First-principles data

Crystal  Symmetry  Method  Remark  Result
Mg$_{4}$TiAg  P4/mmm  PBEsol  -  ΔH$_{f}$ 0.00 eV/atom
NaAlS2  R3m  PET-OMat-S (machine-learned potential)  without LO-TO splitting  ω$_{max}$(Γ) 437 cm^-1
CaLa$_{2}$TiO$_{6}$  C2/m  r2SCAN  -  calculated bandgap 3.52 eV
Ni$_{2}$Ga$_{2}$Sn  P$\bar{3}$m1  HSE06  -  atomic volume 15.2 A^3/atom